Within PBEsol, monoclinic Hf0.5Zr0.5O2 of space group P21/c doped with Y (3.12% of cation sites) and Sc (3.12% of cation sites), compensated by vacancies on 1.56% of O sites (stress-free, one quasi-random Hf15Zr15YScO63 cell) (remark: not checked against measurements) is found to have a smallest pseudocubic lattice constant of 5.127 Å, a second-longest pseudocubic lattice parameter of 5.199 Å and a longest pseudocubic lattice parameter of 5.283 Å.
gaseous NiFCl (name: chlorofluoronickel) was studied in r2SCAN-D4//ωB97X-D3(BJ) (remark: not checked against measurements), where its vertical ionisation energy (VIE) equals 11.22 eV, its E(neutral) − E(anion) with both at the neutral equilibrium geometry equals 2.35 eV, its electron affinity (adiabatic) equals 2.36 eV and its VDE of the anion equals 2.57 eV.
Within r2SCAN+rVV10, the band of the twist of NH2 bonded to two Si (mixed with the Mo-N stretch of N bonded to Mo and Si; one mode per cell) at the reacting site after the step N-H* + MoCl5 → N-MoCl4* + HCl on (0001) face of beta-Si3N4 carrying 6.0 NH2 sites and 6.0 NH sites per nm² (1.5 nm² cell) (remark: not checked against measurements; the product may have lower forms) is found to have an IIR per cell (E ⊥ surface) of 73 km/mol.
Within HSE06 on r2SCAN geometries, V_In at the perfect screw dislocation core in InP (F-43m) (Burgers vector 1/2⟨110⟩, line along ⟨110⟩, core structure: glide set, reconstructed with a double period, one defect per 16.7 Å of line) (remark: the same calculation in r2SCAN missed its lab check in Si; a neighbour fills the vacancy at the core or in the bulk) is found to have a defect–dislocation binding energy for q = +1, positive for attraction of 1.62 eV.